Calculated properties

- A15 Nb3Pt, Ga_Nb defect, 1 in 24: r²SCAN+SOC (remark: doubtful: it includes the strain energy of another functional's geometry) substitutional energy -0.13 eV
- NaCrSe2 in R3m, S substituting for Se (site 2 of 2), 1 in 14: GGA-PBEsol substitutional energy -0.31 eV
- Hf3Ir5B2 in P4/mbm, Co_Ir defect (4-fold site), 1 in 20: r²SCAN+rVV10 substitutional energy 0.23 eV
- Ni2SbTe3 in P-3m1, Ga_Ni defect (next to 6 Te), 1 in 12: MACE-MPA-0 (machine-learned potential) substitutional energy 0.12 eV
- KLaGeSe4 in P21, Br_Se defect (site 4 of 4), 1 in 16: LDA (remark: doubtful: it includes the strain energy of another functional's geometry) substitutional energy -0.04 eV
- 15R-SiC, Nb_Si defect (site 2 of 5), 1 in 20: r²SCAN (remark: doubtful: two programs disagree under PBEsol) substitutional energy 3.39 eV
- Mg3VRh4 in R-3m, Au_Rh defect (next to 7 Mg, 6 Rh and 1 V), 1 in 16: HSE substitutional energy 0.53 eV
- CrSbS3 in Pnma, P substituting for S (next to 2 Cr and 1 Sb), 1 in 24: GGA-PBEsol substitutional energy 1.41 eV
- InAlN2 in Cm, Si_Al defect (site 2 of 3), 1 in 8: GGA-PBEsol substitutional energy 1.42 eV
- Rb3KZn2Ge2 in Pm, Cs substituting for Rb (site 3 of 3), 1 in 12: r²SCAN substitutional energy -0.01 eV
- C15 YbAl2, Ni_Al defect, 1 in 16: MACE-MPA-0 (machine-learned potential) substitutional energy -0.38 eV
- G-phase Ti6Ni7Al16, Fe_Ni defect (site 1 of 2), 1 in 7: SevenNet-l3i5 (machine-learned potential) substitutional energy 0.35 eV
- Na2AuSn3 in P63/mmc, W substituting for Na (6-fold site), 1 in 8: r²SCAN+rVV10 substitutional energy 4.85 eV
- Ti2Ni2Ag in P4/mbm, Zr_Ti defect, 1 in 12: LDA (remark: doubtful: it includes the strain energy of another functional's geometry) substitutional energy -0.04 eV
- Co3PdNi6 in P21/m, Ag substituting for Pd, 1 in 4: GGA-PBEsol substitutional energy 0.64 eV
- TaCoGe in F-43m, Ir substituting for Co, 1 in 8: r²SCAN substitutional energy -0.31 eV